When triclinic ScAsS3Se [P1, No. 1] is calculated with DFT (r2SCAN) (remark: without LO-TO splitting), the highest phonon wavenumber at q = 0 (without LO–TO splitting) is 448 cm-1. When monoclinic Tl2Ca2SrAs4 [C2/m, No. 12] is calculated with WC (remark: doubtful: it includes the strain energy of another functional's geometry), the formation energy from the elements is -0.67 eV per atom. When orthorhombic magnesium metastannate [Cmcm, No. 63] is calculated with WC (remark: doubtful: it includes the strain energy of another functional's geometry), the formation energy from the elements is -2.02 eV per atom. When tetragonal phosphonium bromide [P4/nmm, No. 129] (+3% shear strain between [100] and [001]) is calculated with MACE-MPA-0+D3(BJ) (machine-learned potential), the E(ε) − E(0) is 0.705 meV/atom and the τ_shear is 0.565 GPa.